Calculated properties

Q: What does BEEF-vdW give for CuLa4Mg (P4/mmm, #123)?
A: The E_form is -0.08 eV atom⁻¹.

Task: estimate the AM05 result for Al5P2As2Sb (Imm2) (remark: doubtful: it includes the strain energy of another functional's geometry).
Answer: E_form -0.36 eV atom⁻¹

Q: What does SevenNet-0 (machine-learned potential) give for K2SiF2Cl4 (C2/m, #12)?
A: The E_form is -2.09 eV atom⁻¹.

Q: What does DFT (PBEsol) give for CaAs2N4 (Cc, #9)?
A: The E_form is -0.10 eV atom⁻¹.

Task: estimate the hybrid DFT (HSE06) result for Co4YMg (F-43m, #216) (remark: doubtful).
Answer: E_form -0.17 eV atom⁻¹

Task: estimate the DFT (PBEsol) result for IrPbKH6 (P3m1, #156).
Answer: E_form -0.18 eV atom⁻¹

Task: estimate the PET-OMAD-S (machine-learned potential) result for AgCu3KCs3 (Pmm2, #25).
Answer: E_form 0.34 eV atom⁻¹

Q: What does DFT (r2SCAN) give for Ga2AgLiSe4 (I-4, #82)?
A: The E_form is -0.80 eV atom⁻¹.

Task: estimate the optB88-vdW result for SnMoW6 (Pm-3, #200).
Answer: E_form 0.29 eV atom⁻¹

Q: What does DFT (r2SCAN) give for B7P2As3Sb2 (R3m)?
A: The E_form is 0.01 eV atom⁻¹.

Q: What does optB88-vdW give for GaIrCu2 (P4/mmm, #123) (remark: doubtful: it includes the strain energy of another functional's geometry)?
A: The E_form is -0.14 eV atom⁻¹.

Q: What does DFT (PBEsol) give for Ga3BNAs3 (Pmm2, #25)?
A: The E_form is -0.07 eV atom⁻¹.

Q: What does PET-OMat-S (machine-learned potential) give for Ru2MoZr3Si3 (Amm2, #38)?
A: The E_form is -0.86 eV atom⁻¹.

Task: estimate the MACE-MPA-0+D3(BJ) (machine-learned potential) result for ZrCaP2O8 (C2/m, #12).
Answer: E_form -3.00 eV atom⁻¹

Q: What does hybrid DFT (HSE06) give for Au2AlGaS4 (I-4)?
A: The E_form is -0.57 eV atom⁻¹.

Task: estimate the PET-OMat-S (machine-learned potential) result for In3Co3Ir3HfLu2 (Imm2, #44) (remark: not the ground state).
Answer: E_form -0.44 eV atom⁻¹

Task: estimate the PET-OMAD-S (machine-learned potential) result for Ag2LiCsBr4 (I222, #23).
Answer: E_form -1.07 eV atom⁻¹

Q: What does DFT-LDA give for InNi6V (P4/mmm, #123)?
A: The E_form is -0.23 eV atom⁻¹.

Q: What does r2SCAN+rVV10 give for Ga2AuTi (P4/mmm, #123) (remark: doubtful: it includes the strain energy of another functional's geometry)?
A: The E_form is -0.45 eV atom⁻¹.

Q: What does DFT (PBEsol) give for GaSmSe2 (Pm, #6)?
A: The E_form is -1.28 eV atom⁻¹.

Q: What does DFT (PBEsol) give for AlMo4GeC2 (P-6m2, #187)?
A: The E_form is -0.19 eV atom⁻¹.

Q: What does DFT (PBEsol) give for Sn2Mg (R-3m, #166)?
A: The E_form is -0.09 eV atom⁻¹.

Task: estimate the r2SCAN+SOC result for ZnLa2Si (Pmc2_1, #26).
Answer: E_form -0.57 eV atom⁻¹

Task: estimate the DFT-LDA result for Ga4PtCu3 (P4/mmm, #123) (remark: doubtful: it includes the strain energy of another functional's geometry).
Answer: E_form -0.11 eV atom⁻¹